Crystal & Symmetry & System & Method & Remark & Result \\
\hline
wurtzite AlN & P63mc & Na on Al's site, net spin 2 μB at charge +2 and 3 μB at charge +1 & HISS & the spin is unsure; may be a broken-symmetry spin state; such values missed their lab check & relaxation energy (charge +2, from the geometry of charge +1) 0.80 eV; Huang Rhys factor (charge +2, from the geometry of charge +1) 12; effective phonon energy (charge +2, along the +2/+1 configuration coordinate) 61 meV; relaxation energy (charge +1, from the geometry of charge +2) 0.66 eV; Huang Rhys factor (charge +1, from the geometry of charge +2) 9.3; effective phonon energy (charge +1, along the +2/+1 configuration coordinate) 61 meV \\
alpha-germanium & - & Ga_Ge-S_Ge pair, net spin 0 μB at charge +1 and 1 μB at charge 0 & HISS & such values missed their lab check & relaxation energy (charge +1, from the geometry of charge 0) 0.05 eV; Huang Rhys factor (charge +1, from the geometry of charge 0) 3.6; effective phonon energy (charge +1, along the +1/0 configuration coordinate) 14 meV; relaxation energy (charge 0, from the geometry of charge +1) 0.04 eV; Huang Rhys factor (charge 0, from the geometry of charge +1) 3.2; effective phonon energy (charge 0, along the +1/0 configuration coordinate) 13 meV \\
monoclinic gallia & - & Li_Ga-V_O pair, on the O site with 3 Ga neighbours at a mean 1.91 Å and the Ga site with 6 O neighbours at a mean 2.00 Å, net spin 1 μB at charge -1 and 0 μB at charge -2, in a metastable form at charge -2 & HSE & one charge is never the lowest (negative U); such values missed their lab check & relaxation energy (charge -1, from the geometry of charge -2) 1.86 eV; Huang Rhys factor (charge -1, from the geometry of charge -2) 66; effective phonon energy (charge -1, along the -1/-2 configuration coordinate) 25 meV; relaxation energy (charge -2, from the geometry of charge -1) 1.31 eV; Huang Rhys factor (charge -2, from the geometry of charge -1) 47; effective phonon energy (charge -2, along the -1/-2 configuration coordinate) 23 meV \\
low quartz (silicon dioxide) & - & As_Si-C_O pair, net spin 1 μB at charge 0 and 0 μB at charge -1 & HSE & it has rearranged away from the named sites; such values missed their lab check & relaxation energy (charge 0, from the geometry of charge -1) 1.22 eV; Huang Rhys factor (charge 0, from the geometry of charge -1) 28; effective phonon energy (charge 0, along the 0/-1 configuration coordinate) 34 meV; relaxation energy (charge -1, from the geometry of charge 0) 1.23 eV; Huang Rhys factor (charge -1, from the geometry of charge 0) 27; effective phonon energy (charge -1, along the 0/-1 configuration coordinate) 36 meV \\
wurtzite zinc(II) oxide & #186 & N_O-V_Zn pair, net spin 0 μB at charge +3 and 1 μB at charge +2, in a metastable form at charge +2 & r²SCAN & it has rearranged away from the named sites; the same atoms are lower as another defect; one charge is never the lowest (negative U); such values missed their lab check & relaxation energy (charge +3, from the geometry of charge +2) 1.04 eV; Huang Rhys factor (charge +3, from the geometry of charge +2) 35; effective phonon energy (charge +3, along the +3/+2 configuration coordinate) 26 meV; effective phonon energy (charge +2, along the +3/+2 configuration coordinate) 29 meV \\
cubic indium sesquioxide & - & Tc_In, on the In site with 6 O neighbours at a mean 2.18 Å, net spin 2 μB at charge +2 and 3 μB at charge +1, in a metastable form at charge +2 & HSE & such values missed their lab check & relaxation energy (charge +2, from the geometry of charge +1) 0.84 eV; Huang Rhys factor (charge +2, from the geometry of charge +1) 17; effective phonon energy (charge +2, along the +2/+1 configuration coordinate) 45 meV; relaxation energy (charge +1, from the geometry of charge +2) 0.94 eV; Huang Rhys factor (charge +1, from the geometry of charge +2) 19; effective phonon energy (charge +1, along the +2/+1 configuration coordinate) 45 meV \\
α-Al2O3 & R-3c & Ta on Al's site, net spin 1 μB at charge +1 and 2 μB at charge 0 & DD-r²SCAN & such values missed their lab check & relaxation energy (charge +1, from the geometry of charge 0) 1.23 eV; Huang Rhys factor (charge +1, from the geometry of charge 0) 16; effective phonon energy (charge +1, along the +1/0 configuration coordinate) 71 meV; relaxation energy (charge 0, from the geometry of charge +1) 1.24 eV; Huang Rhys factor (charge 0, from the geometry of charge +1) 16; effective phonon energy (charge 0, along the +1/0 configuration coordinate) 67 meV \\
monoclinic HfO2 & P21/c & vacancy of Hf next to a vacancy of O, on the O site with 3 Hf neighbours at a mean 2.08 Å, net spin 0 μB at charge -2 and 1 μB at charge -3, in a metastable form at charge -3 & HSE & such values missed their lab check & relaxation energy (charge -2, from the geometry of charge -3) 1.46 eV; Huang Rhys factor (charge -2, from the geometry of charge -3) 49; effective phonon energy (charge -2, along the -2/-3 configuration coordinate) 26 meV; effective phonon energy (charge -3, along the -2/-3 configuration coordinate) 26 meV \\
wurtzite GaN & P63mc & interstitial Ta, net spin 0 μB at charge +5 and 1 μB at charge +4 & r²SCAN & the same atoms are lower as another defect; an unsure charge correction; such values missed their lab check & relaxation energy (charge +5, from the geometry of charge +4) 0.69 eV; Huang Rhys factor (charge +5, from the geometry of charge +4) 23; effective phonon energy (charge +5, along the +5/+4 configuration coordinate) 25 meV; relaxation energy (charge +4, from the geometry of charge +5) 0.75 eV; Huang Rhys factor (charge +4, from the geometry of charge +5) 25; effective phonon energy (charge +4, along the +5/+4 configuration coordinate) 26 meV \\
zinc-blende GaAs & F-43m & Zn on Ga's site next to a vacancy of As, net spin 0 μB at charge 0 and 1 μB at charge -1, in a metastable form at charge 0 & HSE & one charge is never the lowest (negative U); such values missed their lab check & relaxation energy (charge 0, from the geometry of charge -1) 0.38 eV; relaxation energy (charge -1, from the geometry of charge 0) 0.49 eV \\
4H-carborundum & - & Al_C, on the quasi-cubic site of C, net spin 2 μB at charge +3 and 1 μB at charge +2 & HISS & the spin is unsure; the same atoms are lower as another defect; such values missed their lab check & relaxation energy (charge +3, from the geometry of charge +2) 0.49 eV; Huang Rhys factor (charge +3, from the geometry of charge +2) 9.3; effective phonon energy (charge +3, along the +3/+2 configuration coordinate) 47 meV; relaxation energy (charge +2, from the geometry of charge +3) 0.53 eV; Huang Rhys factor (charge +2, from the geometry of charge +3) 9.5; effective phonon energy (charge +2, along the +3/+2 configuration coordinate) 50 meV \\
zircon-type hafnium orthosilicate & - & N_O, net spin 1 μB at charge +4 and 2 μB at charge +3 & DD-r²SCAN & it has rearranged away from the named sites; the same atoms are lower as another defect; one charge is never the lowest (negative U); the spin is unsure; from an extrapolated curve; such values missed their lab check & relaxation energy (charge +4, from the geometry of charge +3) 4.40 eV \\
hafnium zirconate (HfZrO4) & #7 & Al_Zr-H_i pair, net spin 0 μB at charge 0 and 1 μB at charge -1 & HSE & one charge is never the lowest (negative U); from an extrapolated curve; such values missed their lab check & relaxation energy (charge -1, from the geometry of charge 0) 0.93 eV; Huang Rhys factor (charge -1, from the geometry of charge 0) 23 \\
hexagonal germanium oxide & - & Mg_Ge, net spin 1 μB at charge -1 and 0 μB at charge -2 & DD-r²SCAN & such values missed their lab check & relaxation energy (charge -1, from the geometry of charge -2) 1.32 eV; Huang Rhys factor (charge -1, from the geometry of charge -2) 40; effective phonon energy (charge -1, along the -1/-2 configuration coordinate) 28 meV; relaxation energy (charge -2, from the geometry of charge -1) 1.51 eV; Huang Rhys factor (charge -2, from the geometry of charge -1) 39; effective phonon energy (charge -2, along the -1/-2 configuration coordinate) 34 meV \\
elemental silicon-I & - & Zn_Si, net spin 1 μB at charge -1 and 0 μB at charge -2 & r²SCAN & this level is far from its measurements; from an extrapolated curve; such values missed their lab check & relaxation energy (charge -1, from the geometry of charge -2) 0.05 eV; Huang Rhys factor (charge -1, from the geometry of charge -2) 2.2 \\
indium gallium zinc oxide (InGaZnO4) & #10 & Al_Zn-O_i pair, with its cations ordered, net spin 1 μB at charge 0 and 0 μB at charge -1 & HSE & one charge is never the lowest (negative U); such values missed their lab check & relaxation energy (charge 0, from the geometry of charge -1) 1.31 eV; Huang Rhys factor (charge 0, from the geometry of charge -1) 42; effective phonon energy (charge 0, along the 0/-1 configuration coordinate) 27 meV; relaxation energy (charge -1, from the geometry of charge 0) 1.82 eV; Huang Rhys factor (charge -1, from the geometry of charge 0) 57; effective phonon energy (charge -1, along the 0/-1 configuration coordinate) 29 meV \\
Si2N2O & Cmc21 & O on N's site, net spin 0 μB at charge -1 and 1 μB at charge -2, in a metastable form at charge -1 & HSE & one charge is never the lowest (negative U); from an extrapolated curve; such values missed their lab check & relaxation energy (charge -2, from the geometry of charge -1) 2.07 eV; Huang Rhys factor (charge -2, from the geometry of charge -1) 59 \\
zincblende aluminium arsenide & #216 & V_Al, net spin 1 μB at charge -2 and 0 μB at charge -3 & r²SCAN & from an extrapolated curve; such values missed their lab check & relaxation energy (charge -2, from the geometry of charge -3) 0.25 eV; Huang Rhys factor (charge -2, from the geometry of charge -3) 15 \\